| formula | system | functional | remark | result |
|---|---|---|---|---|
| unsupported 5-cation-layer Hf0.5Zr0.5O2 (101) slab cleaved from the tetragonal P42/nmc phase | bare slab biaxially strained by -1.5%, Hf and Zr on alternating cation planes, indices based on a 3.6 × 3.6 × 5.2 Å unit cell | r²SCAN on r²SCAN+rVV10 geometries | not checked against measurements | surface energy (mean of both faces, relative to the equally strained crystal) 1.18 J/m^2; ΔE vs. unstrained bulk m-phase (P21/c) 445.2 meV per cation; total energy of the uncleaved crystal at matching strain relative to that of undeformed monoclinic bulk (space group P21/c) 123.2 meV per cation; vacuum level offset ΔE_vac (positive polar face minus negative polar face) -0.07 eV |
| isolated slab with 6 metal-atom layers built from bulk P21/c ZrO2 in the (100) orientation | each surface carrying 2 added HCl per 28 Å² | r²SCAN on r²SCAN+rVV10 geometries | not checked against measurements | surface energy (mean of both faces, relative to the crystal and free HCl at 0 K) -0.20 J/m^2; energy measured from the monoclinic (P21/c) bulk and a reservoir of free HCl at 0 K -58.8 meV per cation; [E(slab + n HCl) − E(bare slab) − n E(HCl)]/n -1.672 eV |
| antipolar Pbca HfO2 (010) slab in vacuum (6 cation layers) | orientation referred to a 10.0 Å × 5.2 Å × 5.0 Å cell, in-plane strain εxx = εyy = -1.5%, uncovered faces | PBEsol on r²SCAN+rVV10 geometries | not checked against measurements | surface energy (mean of both faces, relative to the equally strained crystal) 1.90 J/m^2; ΔE vs. unstrained bulk m-phase (P21/c) 543.5 meV per cation; total energy of the uncleaved crystal at matching strain relative to that of undeformed monoclinic bulk (space group P21/c) 61.9 meV per cation; absolute vacuum-level difference between the two surfaces 0.00 eV |